Simulation summary

| formula | system | theory | remark | O 1s binding energy shift in the initial-state approximation, relative to the O mean in the pristine film [eV] | O 1s BE shift (initial state only, same atom, defective minus pristine) [eV] |
|---|---|---|---|---|---|
| low-density a-InGaZnO$_4$ model with ρ = 4.75 g·cm⁻³ | O atom (bonded to 2 In and 2 Zn; 2.79 Å from the defect) at an O vacancy holding one H (charge -1; as H on metal; the missing O was bonded to 2 In and 1 Ga; nearest metals Ga at 1.7 Å, In at 1.9 Å, Ga at 3.3 Å, Zn at 3.6 Å and In at 3.7 Å) | DFT-r2SCAN | not checked against measurements; a learned potential made the glass; it may ionize in a larger cell; metals trap two of the electrons, and in HSE06 such forms are almost never as stable as charge +1; without the cell's charged background, about 0.2 eV higher per unit of positive charge; with the core hole its sign may differ | -0.51 | -0.21 |